Al6PdCa (No. 123), In substituting for Pd, substitution level 1/4; MACE-MPA-0 (machine-learned potential); substitution energy 2.99 eV
Co5V4Sb5 (No. 82), Zr substituting for vanadium, substitution level 1/8; r2SCAN+rVV10; substitution energy -0.39 eV